{"compound": "low-density a-InGaZnO4 (ρ = 5.24 g/cm³)", "system": "O atom (of a hydroxyl; neighbours Ga at 1.88 Å (which has 4 O), In at 2.17 Å (5 O); H at 0.977 Å; 0.98 Å from the defect) at interstitial H (charge +1; as a hydroxyl; nearest metals Ga at 2.3 Å, Zn at 2.5 Å, In at 2.6 Å, Ga at 2.8 Å and Zn at 3.4 Å)", "method": "HSE06 ΔSCF on r2SCAN geometries", "remark": "a learned potential made the glass; includes a lasting rearrangement of the glass; without the cell's charged background, about 0.2 eV higher per unit of positive charge", "core-level O 1s binding-energy shift (relative to its element's mean in the defect-free film) [eV]": 2.03}
{"compound": "clean NiSi(010) (Pnma setting, b the shortest axis)", "system": "O atom (bonded to H and C, and to Ni of the surface) of intact adsorbed EtCOOH, coverage 0.89 per nm²", "method": "PBEsol ΔSCF on r2SCAN+rVV10 geometries", "remark": "not checked against measurements; the thin slab distorts; the surface is metastable, as it has a lower form; at best metastable, as a reacted form is lower; a bond of the surface opens", "core-level O 1s binding-energy shift (relative to O bonded to H and C in gaseous EtCOOH, after adding the adsorbate-free surface's work function) [eV]": -2.85}
{"compound": "Ga2O3 (amorphous)", "system": "O atom (neighbours Ga at 1.84 Å (which has 5 O), Ga at 1.85 Å (3 O), Ga at 1.90 Å (5 O); 2.99 Å from the defect) at interstitial H (charge -1; as H on metal; nearest metals Ga at 1.5 Å, Ga at 2.7 Å, Ga at 2.9 Å, Ga at 3.1 Å and Ga at 3.4 Å)", "method": "r2SCAN ΔSCF", "remark": "not checked against measurements; a learned potential made the glass; usually not the lowest form at this charge; without the cell's charged background, about 0.2 eV higher per unit of positive charge", "core-level O 1s binding-energy shift (relative to its element's mean in the defect-free film) [eV]": -0.02}
{"compound": "amorphous In-Ga oxide (In:Ga = 3:1)", "system": "O atom (of those within 4 Å) whose 1s level changes most at an O vacancy holding two H (charge 0)", "method": "r2SCAN ΔSCF", "remark": "not checked against measurements; a learned potential made the glass", "core-level O 1s binding-energy shift (relative to its element's mean in the defect-free film, mean over 4 sites) [eV]": -0.13, "core-level O 1s binding-energy shift (relative to its element's mean in the defect-free film, lowest of 4 sites) [eV]": -0.43, "core-level O 1s binding-energy shift (relative to its element's mean in the defect-free film, highest of 4 sites) [eV]": 0.23, "scatter (1σ) of the core-level O 1s binding-energy shift (over 4 sites) [eV]": 0.27}
{"compound": "m-HfO2", "system": "ruthenium substitutional on hafnium, charge -2, atom: O with 3 Hf at 2.06 to 2.11 Å, 2.9 Å from the defect", "method": "PBEsol ΔSCF on r2SCAN geometries", "remark": "such values missed their lab check", "core-level O 1s binding-energy shift (relative to the same site in the perfect crystal) [eV]": -1.10, "core-level O 1s binding-energy shift (relative to the mean over O's sites in the perfect crystal) [eV]": -0.86}
{"compound": "adsorbate-free Ir (111) facet", "system": "O atom (bonded to N, and to Ir of the surface) of intact adsorbed N2O, coverage 0.98 per nm²", "method": "r2SCAN ΔSCF on r2SCAN+rVV10 geometries", "remark": "not checked against measurements; at best metastable, as a reacted form is lower", "core-level O 1s binding-energy shift (relative to O bonded to N in gaseous N2O, after adding the adsorbate-free surface's work function) [eV]": -5.91, "initial-state part of the O 1s shift (relative to O bonded to N in gaseous N2O, after adding the adsorbate-free surface's work function) [eV]": -0.79, "final-state (screening) part of the O 1s shift (relative to O bonded to N in gaseous N2O, after adding the adsorbate-free surface's work function) [eV]": -5.12}
{"compound": "alpha-quartz SiO2", "space_group": "No. 154", "system": "gold interstitial, charge +1, atom: O with 2 Si at 1.68 to 1.69 Å and 1 Au at 2.07 Å, 2.1 Å from the defect", "method": "r2SCAN ΔSCF", "remark": "such values missed their lab check", "core-level O 1s binding-energy shift (relative to the perfect crystal) [eV]": 1.85, "initial-state part of the O 1s shift (relative to the perfect crystal) [eV]": 2.47, "final-state (screening) part of the O 1s shift (relative to the perfect crystal) [eV]": -0.62}
{"compound": "hydroxylated α-Al2O3 (0001) facet with bridge-bonded OH at a surface concentration of 15.3/nm²", "system": "O atom (in C2F3O2; bonded to C; accepting an H bond from O) of the adsorbed product of the step OH* + CF3COOH → O2CCF3* + H2O, coverage 0.73 per nm²", "method": "HSE06 ΔSCF on r2SCAN+rVV10 geometries", "remark": "not checked against measurements; the product may have lower forms; less sure, as electrons probably drifted into a level that the hole pulls down", "core-level O 1s binding-energy shift (relative to O bonded to C in gaseous CF3COOH) [eV]": -3.17}
{"compound": "HfO2 on SiO2 (both amorphous)", "system": "O atom (bonded to 3 Hf at 2.05 to 2.08 Å; 4.7 Å into the amorphous HfO2 from the interface) in a stack", "method": "HSE06 ΔSCF", "remark": "atoms' shifts narrowly missed their lab check; one small model of the interface", "core-level O 1s binding-energy shift (relative to the mean line inside the amorphous HfO2) [eV]": -0.46}
{"compound": "amorphous In-Ga-Zn oxide (In:Ga:Zn = 4:1:1)", "system": "O atom (neighbours Ga at 1.96 Å (which has 4 O), Zn at 2.01 Å (4 O), In at 2.05 Å (4 O); 1.81 Å from the defect) at an O vacancy (charge +2; the missing O was bonded to 3 In and 1 Ga; nearest metals Ga at 1.6 Å, In at 2.1 Å, In at 2.5 Å, In at 2.8 Å and In at 3.3 Å)", "method": "r2SCAN ΔSCF", "remark": "not checked against measurements; a learned potential made the glass; without the cell's charged background, about 0.2 eV higher per unit of positive charge", "core-level O 1s binding-energy shift (relative to its element's mean in the defect-free film) [eV]": 0.31}
{"compound": "amorphous Al2O3 on amorphous SiO2", "system": "O atom (bonded to 2 Al at 1.73 to 1.74 Å with an angle of 104°; 5.4 Å into the amorphous Al2O3 from the interface) in a stack", "method": "HSE06 ΔSCF", "remark": "atoms' shifts narrowly missed their lab check; one small model of the interface", "core-level O 1s binding-energy shift (relative to the mean line inside the amorphous Al2O3) [eV]": -1.07}
{"compound": "In-Ga-Zn oxide (amorphous, 2:2:1 metal atomic ratio)", "system": "O atom (neighbours Ga at 1.78 Å (which has 4 O), Zn at 2.00 Å (5 O), In at 2.08 Å (6 O); 3.02 Å from the defect) at interstitial H (charge -1; as H on metal; nearest metals Ga at 1.6 Å, Ga at 2.4 Å, Zn at 2.5 Å, Zn at 3.0 Å and In at 3.5 Å)", "method": "r2SCAN ΔSCF", "remark": "not checked against measurements; a learned potential made the glass; usually not the lowest form at this charge; includes a lasting rearrangement of the glass; without the cell's charged background, about 0.2 eV higher per unit of positive charge", "core-level O 1s binding-energy shift (relative to its element's mean in the defect-free film) [eV]": -0.57}
{"compound": "amorphous In-Ga-Zn oxide (In:Ga:Zn = 1:1:2)", "system": "O atom (neighbours Zn at 1.96 Å (which has 3 O), Zn at 2.07 Å (5 O), In at 2.11 Å (5 O), Zn at 2.16 Å (5 O), In at 2.63 Å (6 O); 2.66 Å from the defect) at interstitial H (charge -1; as H on metal; nearest metals Zn at 1.7 Å, Zn at 1.7 Å, Zn at 2.7 Å, In at 2.9 Å and Zn at 3.0 Å)", "method": "r2SCAN ΔSCF", "remark": "not checked against measurements; a learned potential made the glass; usually not the lowest form at this charge; without the cell's charged background, about 0.2 eV higher per unit of positive charge", "core-level O 1s binding-energy shift (relative to its element's mean in the defect-free film) [eV]": -0.23}
{"compound": "ordered Hf0.5Zr0.5O2", "space_group": "No. 7", "system": "tungsten–vacancy defect pair (W_Hf–V_Hf), polar orthorhombic phase, Hf and Zr in alternate (001) planes, charge -2, atom: O with 1 W at 1.77 Å and 1 Zr at 2.29 Å, 1.8 Å from the defect", "method": "PBEsol ΔSCF on r2SCAN geometries", "remark": "such values missed their lab check", "core-level O 1s binding-energy shift (relative to the same site in the perfect crystal) [eV]": 0.64, "core-level O 1s binding-energy shift (relative to the mean over O's sites in the perfect crystal) [eV]": 0.41}
{"compound": "Si0.5Ge0.5(100)-(2×1) slab whose dimer atoms each carry one H", "system": "O atom (in O2; bonded to O, and to Si of the surface; one of 2 alike) of reacted O2 (inserted into a surface Si-Si bond), coverage 0.82 per nm²", "method": "PBEsol ΔSCF on r2SCAN+rVV10 geometries", "remark": "not checked against measurements; one random arrangement of the alloy; other products may be lower; less sure, as electrons probably drifted into a level that the hole pulls down", "core-level O 1s binding-energy shift (relative to O bonded to 2 H in gaseous H2O) [eV]": -3.59}
{"compound": "amorphous Al2O3 between TiN(001) electrodes with 5.2 more O per nm²", "system": "O atom (bonded to 3 Al at 1.78 to 1.82 Å; 2.7 Å from the defect's centre; 3.8 Å into the amorphous Al2O3 from the electrode's outer plane) at an O vacancy (3.9 Å into the amorphous Al2O3 from the electrode's outer plane) in a stack", "method": "LAK ΔSCF on r2SCAN geometries", "remark": "atoms' shifts narrowly missed their lab check; one small model of the interface; the stack has a lower, rebuilt form", "core-level O 1s binding-energy shift (relative to the same atom without the defect) [eV]": 0.79}
{"compound": "SiO2 on InGaZnO4 (both amorphous)", "system": "O atom (bonded to 1 H at 0.98 Å, 1 Ga at 1.86 Å and 1 In at 2.10 Å; bonded to the added H; 1.3 Å into the amorphous InGaZnO4 from the interface) at an O vacancy with added 2 H (charge +4; 0.8 Å into the amorphous SiO2 from the interface) in a stack", "method": "PBEsol ΔSCF on HSE06 geometries", "remark": "atoms' shifts narrowly missed their lab check; one small model of the interface; includes a wider rearrangement of the stack; the passivant doesn't stay bonded at the defect", "core-level O 1s binding-energy shift (relative to the same atom without the defect) [eV]": 2.47, "initial-state part of the O 1s shift (relative to the same atom without the defect) [eV]": 1.78, "final-state (screening) part of the O 1s shift (relative to the same atom without the defect) [eV]": 0.69}
{"compound": "amorphous In-Ga-Zn oxide (In:Ga:Zn = 4:2:3)", "system": "hydroxyl's O at an O vacancy holding two H (charge +2)", "method": "r2SCAN ΔSCF", "remark": "a learned potential made the glass; without the cell's charged background, about 0.2 eV higher per unit of positive charge", "core-level O 1s binding-energy shift (relative to its element's mean in the defect-free film, mean over 6 sites) [eV]": 1.64, "core-level O 1s binding-energy shift (relative to its element's mean in the defect-free film, lowest of 6 sites) [eV]": 1.21, "core-level O 1s binding-energy shift (relative to its element's mean in the defect-free film, highest of 6 sites) [eV]": 2.10}
{"compound": "amorphous ternary oxide containing gallium and zinc in a mole ratio of 1 to 5", "system": "O atom (neighbours Zn at 1.90 Å (which has 4 O), Zn at 1.94 Å (3 O), Zn at 2.01 Å (4 O), Zn at 2.06 Å (3 O); 2.82 Å from the defect) at an O vacancy (charge 0; the missing O was bonded to 4 Zn; nearest metals Zn at 1.5 Å, Zn at 1.7 Å, Zn at 2.0 Å, Zn at 2.1 Å and Zn at 2.8 Å)", "method": "r2SCAN ΔSCF", "remark": "not checked against measurements; a learned potential made the glass", "core-level O 1s binding-energy shift (relative to its element's mean in the defect-free film) [eV]": -0.22}
{"compound": "anatase TiO2", "space_group": "I41/amd", "system": "N on O's site next to N on O's site, charge +2, atom: O with 3 Ti at 1.87 to 1.96 Å, 2.8 Å from the defect", "method": "HSE06 ΔSCF on r2SCAN geometries", "remark": "such values missed their lab check", "core-level O 1s binding-energy shift (relative to the perfect crystal) [eV]": 0.58}
{"compound": "β-Si3N4(0001) with 6.0 F and 6.0 NH per nm²", "system": "O atom (in C4H12HfO4; bonded to C and Hf; accepting an H bond from N) of reacted Hf(OMe)4 (turned into C4H12FHfO4 (with F from the slab, on Si)), coverage 0.67 per nm²", "method": "PBEsol ΔSCF on r2SCAN+rVV10 geometries", "remark": "not checked against measurements; other products may be lower", "core-level O 1s binding-energy shift (relative to O bonded to C and Hf in gaseous Hf(OMe)4) [eV]": -0.35}
{"compound": "HfO2 on InGaZn4O7 (both amorphous)", "system": "O atom (bonded to 1 H at 0.97 Å, 2 Zn at 2.10 to 2.12 Å and 1 Hf at 2.25 Å; bonded to the added H; 1.3 Å into the amorphous InGaZn4O7 from the interface) at an O vacancy with added 2 H (charge +4; 1.2 Å into the amorphous InGaZn4O7 from the interface) in a stack", "method": "r2SCAN ΔSCF on HSE06 geometries", "remark": "atoms' shifts narrowly missed their lab check; one small model of the interface; includes a wider rearrangement of the stack; the passivant doesn't stay bonded at the defect", "core-level O 1s binding-energy shift (relative to the mean line inside the amorphous InGaZn4O7 without the defect) [eV]": 2.78}
{"compound": "SiO2 on (1-100) 4H-SiC", "system": "O atom (bonded to 2 Si at 1.65 Å with an angle of 116°; 3.9 Å from the defect's centre; 4.2 Å into the amorphous SiO2 from the interface) at a Si dangling bond (backed by three C) with added F (charge 0; 0.5 Å into the amorphous SiO2 from the interface) in a stack", "method": "PBEsol ΔSCF on HSE06 geometries", "remark": "atoms' shifts narrowly missed their lab check; one small model of the interface", "core-level O 1s binding-energy shift (relative to the mean line inside the amorphous SiO2 without the defect) [eV]": -0.23, "initial-state part of the O 1s shift (relative to the mean line inside the amorphous SiO2 without the defect) [eV]": -0.23, "final-state (screening) part of the O 1s shift (relative to the mean line inside the amorphous SiO2 without the defect) [eV]": 0.00}
{"compound": "HfSiO4/Si(001) interface", "system": "O atom (bonded to 1 Si at 1.61 Å and 1 Hf at 1.98 Å with an angle of 148°; 5.4 Å into the amorphous HfSiO4 from the interface) in a stack", "method": "r2SCAN ΔSCF on HSE06 geometries", "remark": "atoms' shifts narrowly missed their lab check; one small model of the interface", "core-level O 1s binding-energy shift (relative to the mean line inside the amorphous HfSiO4) [eV]": -0.55}
{"compound": "SiO2/Si(110) interface", "system": "O atom (bonded to 2 Si at 1.62 Å with an angle of 149°; 1.6 Å from the defect's centre; 1.8 Å into the amorphous SiO2 from the interface) at a Si dangling bond (backed by two O and one Si) (charge 0; spin moment 1 μB; 1.4 Å into the amorphous SiO2 from the interface) in a stack", "method": "PBEsol ΔSCF on HSE06 geometries", "remark": "atoms' shifts narrowly missed their lab check; one small model of the interface; the mean of any spin-split line", "core-level O 1s binding-energy shift (relative to the mean line inside the amorphous SiO2 without the defect) [eV]": -0.80}
{"compound": "amorphous ternary oxide containing indium and zinc in a mole ratio of 1 to 1", "system": "O atom (neighbours Zn at 2.00 Å (which has 4 O), Zn at 2.03 Å (4 O), Zn at 2.07 Å (4 O), In at 2.21 Å (6 O); 3.42 Å from the defect) at an O vacancy holding one H (charge +1; as H on metal; the missing O was bonded to 1 In and 3 Zn; nearest metals Zn at 1.9 Å, In at 1.9 Å, Zn at 2.1 Å, Zn at 2.6 Å and Zn at 3.3 Å)", "method": "HSE06 ΔSCF on r2SCAN geometries", "remark": "not checked against measurements; a learned potential made the glass; without the cell's charged background, about 0.2 eV higher per unit of positive charge", "core-level O 1s binding-energy shift (relative to its element's mean in the defect-free film) [eV]": 0.19}
{"compound": "amorphous ternary oxide containing indium and gallium in a mole ratio of 1 to 1", "system": "O atom (of those within 4 Å) whose 1s level changes most at an O vacancy holding two H (charge 0)", "method": "r2SCAN ΔSCF", "remark": "not checked against measurements; a learned potential made the glass; some sites include a lasting rearrangement of the glass", "core-level O 1s binding-energy shift (relative to its element's mean in the defect-free film, mean over 4 sites) [eV]": 0.02, "core-level O 1s binding-energy shift (relative to its element's mean in the defect-free film, lowest of 4 sites) [eV]": -0.35, "core-level O 1s binding-energy shift (relative to its element's mean in the defect-free film, highest of 4 sites) [eV]": 0.39, "scatter (1σ) of the core-level O 1s binding-energy shift (over 4 sites) [eV]": 0.41}
{"compound": "adsorbate-free Ru (0001) facet", "system": "O atom (bonded to Ru) of intact adsorbed RuO4, coverage 0.99 per nm²", "method": "r2SCAN ΔSCF on r2SCAN+rVV10 geometries", "remark": "not checked against measurements; partly dissociated, with a bond stretched by over 18%; at best metastable, as a reacted form is lower", "core-level O 1s binding-energy shift (relative to O bonded to Ru in gaseous RuO4, after adding the adsorbate-free surface's work function) [eV]": -5.04, "initial-state part of the O 1s shift (relative to O bonded to Ru in gaseous RuO4, after adding the adsorbate-free surface's work function) [eV]": -1.14, "final-state (screening) part of the O 1s shift (relative to O bonded to Ru in gaseous RuO4, after adding the adsorbate-free surface's work function) [eV]": -3.90}
{"compound": "amorphous ternary oxide containing indium and zinc in a mole ratio of 1 to 3", "system": "O atom (neighbours Zn at 1.98 Å (which has 4 O), In at 2.06 Å (5 O), Zn at 2.07 Å (4 O), In at 2.17 Å (5 O); 3.47 Å from the defect) at an O vacancy (charge +2; the missing O was bonded to 1 In and 3 Zn; nearest metals Zn at 1.7 Å, In at 2.0 Å, Zn at 2.6 Å, Zn at 3.1 Å and Zn at 3.2 Å)", "method": "r2SCAN ΔSCF", "remark": "not checked against measurements; a learned potential made the glass; without the cell's charged background, about 0.2 eV higher per unit of positive charge", "core-level O 1s binding-energy shift (relative to its element's mean in the defect-free film) [eV]": -0.49}
{"compound": "4H-SiC", "space_group": "P63mc", "system": "Ge on Si's site next to O on C's site, 4H polytype, charge 0, on the Si site with 4 C at 1.89 to 1.90 Å and the C site with 4 Si at 1.89 Å, atom: O with 2 Si at 1.68 Å, part of the defect", "method": "r2SCAN ΔSCF", "remark": "such values missed their lab check", "core-level O 1s binding-energy shift (relative to O on C's site at charge +2) [eV]": -2.76, "initial-state part of the O 1s shift (relative to O on C's site at charge +2) [eV]": -3.26, "final-state (screening) part of the O 1s shift (relative to O on C's site at charge +2) [eV]": 0.50}
{"compound": "amorphous In-Ga-Zn oxide (In:Ga:Zn = 1:2:1)", "system": "O atom (neighbours Zn at 1.87 Å (which has 3 O), Ga at 1.88 Å (5 O), Zn at 2.09 Å (4 O), In at 2.36 Å (6 O); 2.41 Å from the defect) at an O vacancy (charge +2; the missing O was bonded to 1 Ga and 3 Zn; nearest metals Zn at 2.2 Å, Zn at 2.4 Å, Ga at 2.7 Å, Zn at 2.9 Å and In at 3.5 Å)", "method": "LAK ΔSCF on r2SCAN geometries", "remark": "not checked against measurements; a learned potential made the glass; without the cell's charged background, about 0.2 eV higher per unit of positive charge", "core-level O 1s binding-energy shift (relative to its element's mean in the defect-free film) [eV]": -0.15}
{"compound": "Al2O3 on Si(001)", "system": "O atom (bonded to 4 Al at 1.79 to 2.14 Å; 3.9 Å into the amorphous Al2O3 from the interface) in a stack", "method": "r2SCAN ΔSCF on HSE06 geometries", "remark": "atoms' shifts narrowly missed their lab check; one small model of the interface", "core-level O 1s binding-energy shift (relative to the mean line inside the amorphous Al2O3) [eV]": -0.30}